DFT results

As1 Bi1 Ga2 (space group No. 160), on the lattice of Ga2AsSb by DFT (PBEsol) -> theoretical band gap 0.00 eV
C3 Sn2 Ta3 Ti2 (space group No. 156) by DFT (PBE) -> net magnetic moment 0.09 μB/atom
Hf1 Si4 Ti2 Zr1 (space group No. 47), at 3 GPa by PET-OMAD-S (machine-learned potential) -> volume 15.3 Å³/atom
spinel Sn3N4 (space group Fd-3m) by DFT (PBE) (remark: doubtful: it includes the strain energy of another functional's geometry) -> formation energy 0.36 eV/atom
In3GaSe4 (space group P3m1), -2% uniaxial strain along [11-20] by PBE+D3(BJ) -> lattice constant a 3.951 Å, lattice constant c 16.62 Å, density 5.467 g/cm³, mean distance to the nearest neighbour 2.603 Å, shortest distance from Ga to its first shell of neighbours 2.522 Å, longest distance from Ga to its first shell of neighbours 2.617 Å
beta-pyrochlore CsOs₂O₆, at 6 GPa by DFT (r2SCAN) -> volume 14.0 Å³/atom
μ-Nb₇Co₆, -0.75% biaxial strain in the (0001) plane by DFT (PBE) -> lattice constant a 4.935 Å, lattice constant c 26.23 Å, density 9.037 g/cm³, mean distance to the nearest neighbour 2.542 Å, shortest distance from Co to its first shell of neighbours 2.410 Å, longest distance from Co to its first shell of neighbours 2.995 Å
La2RuCoO6 (space group Fm-3m) by DFT (LDA) -> net magnetic moment 0.36 μB/atom
Ti2V4TaNbSi8 (space group Amm2), -0.8% uniaxial strain along [100] by SevenNet-l3i5 (machine-learned potential) (remark: doubtful: it relaxed to a cell whose proportions differ from the given one's by over 8%) -> energy relative to the unstrained cell 0.682 meV/atom, uniaxial stress, positive in tension -1.917 GPa
Ga1 P1 S1 Zn1 (space group No. 160), -0.5% biaxial strain in the (0001) plane by DFT (LDA) -> theoretical smallest direct gap 1.718 eV
ordered GeS₀.₅Te₀.₅ (space group No. 123) by CHGNet 0.3.0 (machine-learned potential) -> lowest optical phonon at the zone centre (negative if imaginary) -237.5 cm⁻¹
Hf1 O6 Pb2 Sn1 (space group No. 99), on the lattice of Pb2TiSnO6 by RPBE -> hole mass (harmonic mean over directions) 0.727 m_e
Sc1 Zr3 (space group No. 221) by DFT (PBE) -> volume 23.3 Å³/atom
eta-Cu2In (space group P63/mmc) by optB86b-vdW -> volume 15.1 Å³/atom
Cu1 La1 S1 Te1 (space group No. 14), -0.75% biaxial strain in the (010) plane by HSEsol -> theoretical smallest direct gap 1.012 eV
Al1 O6 Sc2 Y1 (space group No. 187) by DFT (PBEsol) -> theoretical smallest direct gap 3.450 eV
C1 Hf1 N2 Ti2 (space group No. 107) by DFT (PBEsol) -> formation energy -1.64 eV/atom
Hf2Ti2AlN3 (space group P63/mmc), +2% biaxial strain in the (0001) plane by DFT (PBE) -> volume 13.0 Å³/atom
Mo1 O5 Sn1 (space group No. 38), at 10 GPa by r²SCAN+D3(BJ) (remark: doubtful) -> density of states within about 0.2 eV of the Fermi level 0.118 states/eV per atom
Co1 Fe2 Rh1 (space group No. 123), +1.12% shear strain between [100] and [001] by DFT (PBEsol) -> mean distance to the nearest neighbour 2.466 Å, shortest distance from Rh to its first shell of neighbours 2.556 Å, longest distance from Rh to its first shell of neighbours 2.907 Å
SrAl2HfO6 (space group Imm2), -4.5% uniaxial strain along [100] by DFT (PBE) -> longest distance from Sr to its first shell of neighbours 2.487 Å, mean transverse strain 1.049 %
Pb7 Pt2 Sn1 (space group No. 8), +1% biaxial strain in the (001) plane by DFT (PBEsol) (remark: doubtful: the k-mesh, or the interpolation on it, may be too coarse) -> density of states within about 0.2 eV of the Fermi level 0.537 states/eV per atom
ScCu2 (space group P6/mmm), at 3 GPa by DFT (r2SCAN) -> lattice constant a 4.160 Å, lattice constant c 2.989 Å, density 6.380 g/cm³, mean distance to the nearest neighbour 2.544 Å, mean distance from the Cu site to its 11 nearest neighbours 2.741 Å
Ba3RhNbO7 (space group I4mm) by WC (remark: doubtful) -> density of states within about 0.4 eV of the Fermi level 0.225 states/eV per atom
Pb2BiNbO6 (space group Amm2) by MACE-MPA-0 (machine-learned potential) -> volume 17.6 Å³/atom
cubic BaZrO₃, -0.8% uniaxial strain along [110] by DFT (PBE) (remark: doubtful) -> hole mass (harmonic mean over directions) 1.249 m_e
Cd1 Li4 Pb2 Pd1 (space group No. 160) by PET-OMAD-S (machine-learned potential) (remark: without LO-TO splitting) -> highest zone-center phonon frequency 318 cm-1
wurtzite Si₀.₅Ge₀.₅ by DFT (PBEsol) -> density 3.943 g/cm³, mean distance to the nearest neighbour 2.393 Å, lattice constant a 3.900 Å, lattice constant c 6.439 Å, shortest distance from Si to another atom 2.393 Å
ordered AlP₀.₇₅As₀.₂₅ (space group No. 38) by DFT (PBE) -> theoretical smallest direct gap 1.468 eV
Hg1 S1 Se1 Zn1 (space group No. 156), -1.2% biaxial strain in the (10-10) plane by DFT (PBEsol) -> lattice constant c 19.98 Å, density 6.613 g/cm³, mean distance to the nearest neighbour 2.446 Å, shortest distance from Se to its first shell of neighbours 2.431 Å, longest distance from Se to its first shell of neighbours 2.616 Å, strain normal to the (10-10) plane 1.360 %
ordered Ta₀.₅Nb₀.₅N (space group No. 25), at 15 GPa by revPBE -> volume 10.6 Å³/atom
GaAlAsSb (space group P3m1) by DFT (PBEsol) -> theoretical smallest direct gap 0.256 eV